Calculations on a Br atom (in Br3Ti; bonded to Ti, and to Si of the surface; one of 2 alike) of reacted TiBr4 (split into Br3Ti (on Co and Si) and Br (on Co and Si)) on pristine CoSi$_2$(111) terminated by a complete Si–Co–Si triple layer (coverage 0.91 × 10¹⁴ cm⁻²) with r²SCAN ΔSCF on r²SCAN+rVV10 geometries (remark: its lab check passed, but had no case like this; other products may be lower) yield a core-level Br 3d5/2 binding energy (from the Fermi level, calibrated to one measured line) of 68.80 eV.
With LDA on r²SCAN+rVV10 geometries, we obtain for an unsupported 8-cation-layer ZrO$_2$ (010) slab cleaved from the centrosymmetric orthorhombic Pbcn phase (pristine surface, indexed using lattice parameters 5.0, 5.6 and 5.2 Å) (remark: not checked against measurements; the Pbcn crystal isn't quite a minimum; it may have no barrier to the lower form; only metastable) a surface energy (mean of both faces) of 2.65 J/m² and an energy relative to the bulk monoclinic (P21/c) phase of 736.0 meV per cation.
With PBEsol (partly with r²SCAN force constants) + T-matrix, we obtain for a chromium atom occupying a gallium lattice site in β-Ga$_2$O$_3$ (neutral defect on the octahedrally coordinated Ga site, 3 unpaired spins) (remark: not checked against measurements; leaves out scattering by the defect's spin or reorientation) a lowest resonant phonon-scattering frequency (sharp or broad, from the scattering phase shifts) of 5.0 THz.
Calculations on RhCl(CO)$_2$* dissociation to RhCl(CO)* and CO* on Al–Rh-terminated RhAl(110) with an adlayer of 15.8 Al atoms nm⁻² (periodic surface cell of 1.01 square nanometres) with optB88-vdW//rev-vdW-DF2 (remark: the same calculation in rev-vdW-DF2 missed its lab check on clean surfaces' barriers; the surface itself rearranges; a bond is so stretched that an adsorbate may be little more than its pieces; an adsorbed state may be short-lived; it may split as it lands; the barrier may be far too high, as the path may not begin at the reactant's lowest pose; the saddle has no imaginary mode on a rigid slab) yield an activation barrier from the adsorbed reactant of 0.14 eV.
Calculations on the reaction MoCp(CO)2(NO)* + H* → Mo(CO)2(NO)* + CpH* on Mo(321) precovered with 10.8 H per nm² (periodic surface cell of 1.67 square nanometres) with optB88-vdW//rev-vdW-DF2 (remark: the same calculation in rev-vdW-DF2 missed its lab check on clean surfaces' barriers; the layer rearranges into a higher form than its reference, and a lower one may exist; only an estimate, as no saddle converged; the clean surface's cell may differ in width; the clean surface's value is doubtful; further bonds break past the saddle) yield an energy of the transition state less that on the clean surface, both relative to the gas of 3.39 eV.
With DFT-PBEsol, we obtain for the band of the antisymmetric deformation of CH3 bonded to Si (mixed with the antisymmetric deformation of CH3 bonded to N; umbrella of CH3 bonded to N; 7 modes per cell) at the reacting site after the step SiMe3(NMe2) → SiMe3* + NMe2* on bare Cu(111) (0.9 nm² cell) (remark: not checked against measurements; the product may have lower forms) an infrared intensity (per cell, field normal to the surface) of 1.4 km/mol.
With LAK on r²SCAN geometries, we obtain for GaP (F-43m) with a substitutional magnesium concentration of 1.5×10²¹ cm⁻³ (6.25% of the gallium sublattice) (periodically repeated neutral dopants, lattice constants fixed at the undoped r2SCAN values, no SOC) (remark: not checked against measurements) a band velocity relative to the undoped band's (corrected for the array's band folding, at the Fermi surface) of 0.91, a spectral weight kept by the unfolded band (at the Fermi surface) of 83 %, a share of the band on Mg (at the Fermi surface) of 1.3 % and a share of the band on the replaced atom before doping (at the Fermi surface) of 1.7 %.
Calculations on a hydrogen–sulfur defect pair (H$_{\mathrm{i}}$–S$_{\mathrm{C}}$) in C (Fd$\bar{3}$m, No. 227) (charge +1, C3v symmetry, local vibrational mode: the 2nd highest of 2, a bend or wag of H across its bond to S, 2-fold degenerate) with DFT-r2SCAN yield an isotope shift of the harmonic wavenumber (D in place of the defect's H) of -519.1 cm-1 and a harmonic H/D wavenumber ratio (D in place of the defect's H) of 1.359.
With rev-vdW-DF2 on r²SCAN+rVV10 geometries, we obtain for one Kr atom in vitreous GeSe$_2$ (remark: not checked against measurements; a learned potential made the glass; in some cells counted from a lower form of the glass, or one of the path's saddles is unconfirmed, so the barrier may be too low) a barrier to diffusion (highest point of the easiest path through the glass, relative to the lowest site, median over 5 cells) of 1.07 eV.
Calculations on rs-GaN with 12.5 cation% Be and 12.5 cation% Ge (stress-free, Ga$_{36}$Be$_6$Ge$_6$N$_{48}$ SQS supercell, one configuration) with DFT-r2SCAN (remark: not checked against measurements) yield a lattice constant a of 4.212 Å.
Calculations on an O vacancy in amorphous In-Hf oxide (In:Hf = 5:1) with HISS (remark: a learned potential made the glass; not checked against measurements; leaves out sites that trap nothing; some of its traps are shallow in r2SCAN, and may ionise in a larger cell) yield a standard deviation over sites of the transition level (+2/0) of 0.39 eV, a standard deviation over sites of the transition level (+2/0, after any downhill hop at each charge) of 0.38 eV and a standard deviation over sites of the transition level (+2/0, with both charges kept at one site) of 0.44 eV.
With DFT-r2SCAN, we obtain for Zn$_2$SnO$_4$ (P$_{4122}$) doped with 1.5×10^21 cm^-3 Ti on Zn sites (6.25% substitution) (periodic array of neutral dopants, site beside 6 O, at the undoped r2SCAN lattice, a competing form, moved to the site beside 4 O, site symmetry 2) (remark: not checked against measurements) an energy relative to the preferred form with site symmetry 2 of 0.70 eV, a mean nearest-neighbor distance of Ti of 1.954 Å, a shortest nearest-neighbor distance of Ti of 1.897 Å, a longest nearest-neighbor distance of Ti of 2.011 Å, a displacement of Ti from the lattice site of 0.08 Å and a magnetic moment per dopant of 1.01 μB.
With r²SCAN molecular dynamics, we obtain for the recoil ejection of F from the surface of α-Al$_2$O$_3$ (0001) surface after substituting 2 F for O at 2.9 per square nanometre, starting from the bare surface (primary knock-on atom F, 0.32 Å deeper than the outermost atom, 2 F–Al bonds to the slab, directed along the normal toward vacuum, 1.37 nm² cell, 0 K) (remark: not checked against measurements; the fragment may still share charge with the slab where its flight was stopped) a threshold recoil energy of 9.78 eV and a ratio of the threshold recoil energy to the frozen-atom removal energy of 1.27.
With DFT (LDA), we obtain for a perovskite cell of 8 SrTiO$_3$ units with co-substitution of 4 Sr by Ba and 4 Ti by Zr (one quasi-random atomic arrangement, lattice vectors frozen at their stress-free values, symmetry P1, pseudo-cubic axes a, b, c from shortest to longest, one domain at 0 K) (remark: the same calculation in r2SCAN+rVV10 missed its lab check; seems to include a switch that may be irreversible; the cell is polar, so this may be a frozen ferroelectric's response; omits the quantum motion that keeps real SrTiO3 non-polar) a permittivity between fields of ±1 MV/cm (along a) of 137, a polarization induced by 1 MV/cm (along a, in the stiffer sense) of 5.56 μC/cm², an energy density stored at 1 MV/cm (along a, in the stiffer sense) of 2.66 J/cm³, a polarization induced by 1 MV/cm (along a, in the softer sense) of 18.50 μC/cm² and an energy density stored at 1 MV/cm (along a, in the softer sense) of 4.23 J/cm³.
Calculations on the decomposition of Ni(CH$_2$CHCH$_2$)$_2$* to Ni(CH$_2$CHCH$_2$)(CH$_2$CHCH)* + H* over Ni/Si-terminated NiSi(111) in the presence of coadsorbed CH$_3$ (5.2 nm⁻²) (periodic surface cell of 1.16 square nanometres) with harmonic transition-state theory on rev-vdW-DF2 (remark: this method missed its lab check on clean surfaces' barriers; the surface itself rearranges; the layer rearranges into a higher form than its reference, and a lower one may exist; may be too fast, as any rise to the separated fragments isn't counted) yield a log10 of the forward rate constant in s⁻¹ (200 °C) of -4.0, a log10 of the forward rate constant in s⁻¹ (300 °C) of -1.7, a log10 of the forward rate constant in s⁻¹ (400 °C) of 0.0 and a log10 of the reaction probability per collision from the gas (300 °C, if the layer doesn't block it) of -14.4.
With DFT-r2SCAN, we obtain for an O atom (neighbours Ga at 1.87 Å (which has 4 O), Ga at 1.92 Å (4 O), In at 2.33 Å (6 O), In at 2.34 Å (5 O); 2.58 Å from the defect) at an O vacancy (charge +2; the missing O was bonded to 2 In and 2 Ga; nearest metals Ga at 2.2 Å, Ga at 2.3 Å, In at 2.3 Å, In at 2.4 Å and Ga at 3.6 Å) in non-crystalline In-Ga oxide of metal composition In:Ga = 3:1 (remark: not checked against measurements; a learned potential made the glass; without the cell's charged background, about 0.2 eV higher per unit of positive charge; with the core hole its sign may differ) an initial-state O 1s binding-energy shift (relative to its element's mean in the defect-free film) of 0.82 eV and an initial-state O 1s binding-energy shift (relative to the same atom without the defect) of 0.76 eV.
With r²SCAN with HSE06 band edges, we obtain for a beryllium atom occupying a bismuth lattice site in orthorhombic SrBi$_2$Ta$_2$O$_9$ (Cmc2$_1$, No. 36) (remark: a further charge may be stable; this method missed its lab check) a highest stable charge of 3 e and a lowest stable charge of -1 e.
With harmonic transition-state theory on RPBE//rev-vdW-DF2, we obtain for the formation of N(CH3)2* and NH2* from (CH3)2NNH2* on ruthenium (0001) precovered with PF3 at an areal density of 2.9 × 10¹⁴ cm⁻² (1.02 nm² of surface per periodic cell) (remark: may be too fast, as any rise to the separated fragments isn't counted) a log10 of the forward rate constant in s⁻¹ (200 °C) of 9.1, a log10 of the forward rate constant in s⁻¹ (300 °C) of 9.9 and a log10 of the forward rate constant in s⁻¹ (400 °C) of 10.4.
Calculations on vacancy-assisted scandium migration in RuTi (Pm$\bar{3}$m, No. 221) (starting from Sc_Ru + V_Ru, lowest-energy pair with Sc moved to the Ti site) with optB86b-vdW on r²SCAN geometries (remark: not checked against measurements; a structure wasn't relaxed in its final electronic state; may not be converged with the cell's size; the host rearranges differently round the pair and the lone vacancy) yield a solute-vacancy binding energy (positive if they attract) of 0.55 eV.
With DFT-r2SCAN, we obtain for solute V atoms in ZrB$_2$ (P6/mmm, No. 191) (rich limits from the elemental reference phases or the onset of spontaneous vacancy formation, neglecting secondary compound phases) (remark: not checked against measurements; may not be converged with the cell's size; this route is in doubt) an equilibrium activation energy of diffusion as an interstitial, from its most stable site (Zr-rich) of 9.18 eV and an equilibrium activation energy of diffusion as an interstitial, from its most stable site (B-rich) of 12.38 eV.
Calculations on wurtzite GaN with Be on 4.17% of the cation sites and Si on 4.17% of the cation sites (stress-free, one quasi-random Ga44Be2Si2N48 cell, single domain) with r²SCAN+rVV10 (remark: not checked against measurements) yield an elastic constant C11 of 370 GPa, an elastic constant C12 of 136 GPa, an elastic constant C13 of 98 GPa, an elastic constant C33 of 408 GPa and an elastic constant C44 of 99 GPa.
Calculations on SiH$_2$I$_2$ adsorbed on Si-terminated MnP-type RhSi(011) (axes b < a < c) precovered with 15.2 F per nm² (periodic surface cell of 1.58 square nanometres) with rev-vdW-DF2 (remark: this method missed its lab check on clean surfaces; the surface itself rearranges; the layer rearranges into a lower form than its reference; an adsorbed state may be short-lived; the layer has a lower arrangement that the search missed; may include a further rebuilding of the surface; the layer is metastable) yield an adsorption energy (negative if bound) of -0.40 eV.
Calculations on vacancy-assisted rhodium migration in NbSi$_2$ (P6$_2$22, No. 180) (on the Nb sublattice, in a pair with one Nb vacancy) with RPBE on r²SCAN geometries (remark: not checked against measurements; an upper bound; activation energies built on it missed their lab check) yield a migration barrier (along [001]) of 4.66 eV, a upper bound on the migration barrier (in all three dimensions) of 4.80 eV and a top of the highest hop in which the guest moves (above the lowest guest-vacancy pair) of 3.74 eV.
With DFT-PBEsol, we obtain for AlAs (F$\bar{4}$3m, No. 216) ([111] tensile test at a constant confining pressure of 8 GPa, other stresses relaxed, stress and strain measured from the hydrostatically compressed state) (remark: not checked against measurements) an ideal tensile strength (first peak of the true stress) of 23.8 GPa and an engineering tensile strain at the peak stress of 25 %.